[r2SCAN+D3(BJ)] triclinic PI3 (#2) (remark: without LO-TO splitting): ω_max(Γ) = 315 cm-1
[r2SCAN meta-GGA] monoclinic Cs2SrCd2S4 (#12), on the lattice of Cs2SrZn2S4: total (electronic + ionic) dielectric constant = 8.6
[MACE-MPA-0 (machine-learned potential)] orthorhombic InGa2N2As (#44), +1.5% biaxial strain in the (001) plane (remark: doubtful: it relaxed to a cell whose proportions differ from the given one's by over 8%; without LO-TO splitting): ω_max(Γ) = 438 cm-1
[r2SCAN meta-GGA] trigonal CsCdGaCl6 (#149), on the lattice of CsPbGaCl6 (remark: without LO-TO splitting): ω_max(Γ) = 265 cm-1
[HSE06 hybrid DFT] tetragonal CuHf2Sb3 (#115): heat of formation = -0.45 eV/atom
[GGA-PBEsol] rhombohedral CsRb2RhF6 (#148): cell volume per atom = 19.8 Å³ per atom
[PET-MAD-S 1.6 (machine-learned potential)] tetragonal Au4Ag2ZnCd (#139), +1% uniaxial strain along [110]: cell volume per atom = 17.5 Å³ per atom
[DFT-LDA] CsKSb2O4 (C2) (remark: doubtful: it relaxed to a cell whose proportions differ from the given one's by over 8%): calculated VBM–CBM gap = 2.15 eV